First-principles data

Formula; Symmetry; Method; Result
Mg2Ni3Sn; P63/mmc; r2SCAN; "plasma energy 3.43 eV; root-mean-square Fermi velocity 3.88 ×10⁵ m/s; ρλ 18.2 ×10⁻¹⁶ Ω m²; ωp,min 3.07 eV; max. plasma freq. 4.05 eV; electrical resistivity times electron mean free path (ρ·λ) for transport along the best axis 13.5 ×10⁻¹⁶ Ω m²"
Sm3Cu4Ge4; Immm; r2SCAN; "plasma energy 3.13 eV; root-mean-square Fermi velocity 5.91 ×10⁵ m/s; ρλ 31.2 ×10⁻¹⁶ Ω m²; ωp,min 2.49 eV; max. plasma freq. 3.81 eV; electrical resistivity times electron mean free path (ρ·λ) for transport along the best axis 22.1 ×10⁻¹⁶ Ω m²"
Sc2CrSi2; C2/m; r2SCAN; "plasma energy 1.63 eV; root-mean-square Fermi velocity 1.80 ×10⁵ m/s; ρλ 39.2 ×10⁻¹⁶ Ω m²; ωp,min 1.24 eV; max. plasma freq. 1.86 eV; electrical resistivity times electron mean free path (ρ·λ) for transport along the best axis 27.9 ×10⁻¹⁶ Ω m²"
Y6C2PS3; C2/m; r2SCAN; "plasma energy 3.19 eV; root-mean-square Fermi velocity 6.86 ×10⁵ m/s; ρλ 33.8 ×10⁻¹⁶ Ω m²; ωp,min 2.98 eV; max. plasma freq. 3.38 eV; electrical resistivity times electron mean free path (ρ·λ) for transport along the best axis 30.1 ×10⁻¹⁶ Ω m²"
Ta5Cu; C2/m; r2SCAN; "plasma energy 4.70 eV; root-mean-square Fermi velocity 4.29 ×10⁵ m/s; ρλ 10.2 ×10⁻¹⁶ Ω m²; ωp,min 3.44 eV; max. plasma freq. 5.78 eV; electrical resistivity times electron mean free path (ρ·λ) for transport along the best axis 6.61 ×10⁻¹⁶ Ω m²"
CaPd8; I4/mmm; r2SCAN; "plasma energy 4.54 eV; root-mean-square Fermi velocity 3.15 ×10⁵ m/s; ρλ 9.34 ×10⁻¹⁶ Ω m²; ωp,min 4.44 eV; max. plasma freq. 4.72 eV; electrical resistivity times electron mean free path (ρ·λ) for transport along the best axis 8.75 ×10⁻¹⁶ Ω m²"
Lu5Si3O; I4/mcm; r2SCAN; "plasma energy 2.17 eV; root-mean-square Fermi velocity 2.75 ×10⁵ m/s; ρλ 35.1 ×10⁻¹⁶ Ω m²; ωp,min 1.61 eV; max. plasma freq. 2.40 eV; electrical resistivity times electron mean free path (ρ·λ) for transport along the best axis 30.8 ×10⁻¹⁶ Ω m²"
Mn16SiC4; C2/m; r2SCAN; "plasma energy 1.11 eV; root-mean-square Fermi velocity 1.16 ×10⁵ m/s; ρλ 51.6 ×10⁻¹⁶ Ω m²; ωp,min 0.84 eV; max. plasma freq. 1.37 eV; electrical resistivity times electron mean free path (ρ·λ) for transport along the best axis 36.2 ×10⁻¹⁶ Ω m²"
BaPd2PtIn4; R-3m; r2SCAN; "plasma energy 4.86 eV; root-mean-square Fermi velocity 7.77 ×10⁵ m/s; ρλ 17.3 ×10⁻¹⁶ Ω m²; ωp,min 2.64 eV; max. plasma freq. 5.66 eV; electrical resistivity times electron mean free path (ρ·λ) for transport along the best axis 13.1 ×10⁻¹⁶ Ω m²"
FeRhIrZn; F-43m; r2SCAN; "plasma energy 5.33 eV; root-mean-square Fermi velocity 6.79 ×10⁵ m/s; ρλ 12.8 ×10⁻¹⁶ Ω m²; current spin polarisation P 69 %"
Sc4P2Se; R-3m; r2SCAN; "plasma energy 2.53 eV; root-mean-square Fermi velocity 3.36 ×10⁵ m/s; ρλ 27.2 ×10⁻¹⁶ Ω m²; ωp,min 1.66 eV; max. plasma freq. 2.87 eV; electrical resistivity times electron mean free path (ρ·λ) for transport along the best axis 21.2 ×10⁻¹⁶ Ω m²"
Ni2InO4; Fd-3m; r2SCAN+U; "plasma energy 1.74 eV; root-mean-square Fermi velocity 1.75 ×10⁵ m/s; ρλ 31.4 ×10⁻¹⁶ Ω m²; current spin polarisation P 100 %"
Sc2HfC2; R-3m; r2SCAN; "plasma energy 3.35 eV; root-mean-square Fermi velocity 4.15 ×10⁵ m/s; ρλ 18.5 ×10⁻¹⁶ Ω m²; ωp,min 1.27 eV; max. plasma freq. 4.01 eV; electrical resistivity times electron mean free path (ρ·λ) for transport along the best axis 13.0 ×10⁻¹⁶ Ω m²"
Sc11Ir4; Fm-3m; r2SCAN; "plasma energy 1.54 eV; root-mean-square Fermi velocity 1.46 ×10⁵ m/s; ρλ 33.3 ×10⁻¹⁶ Ω m²"
Ti3PdZn4; P4/mmm; r2SCAN; "plasma energy 2.48 eV; root-mean-square Fermi velocity 3.00 ×10⁵ m/s; ρλ 25.0 ×10⁻¹⁶ Ω m²; ωp,min 0.73 eV; max. plasma freq. 2.99 eV; electrical resistivity times electron mean free path (ρ·λ) for transport along the best axis 17.4 ×10⁻¹⁶ Ω m²"
Pd4PtAu5; P-1; r2SCAN; "plasma energy 4.68 eV; root-mean-square Fermi velocity 4.63 ×10⁵ m/s; ρλ 12.7 ×10⁻¹⁶ Ω m²; ωp,min 3.99 eV; max. plasma freq. 5.15 eV; electrical resistivity times electron mean free path (ρ·λ) for transport along the best axis 11.1 ×10⁻¹⁶ Ω m²"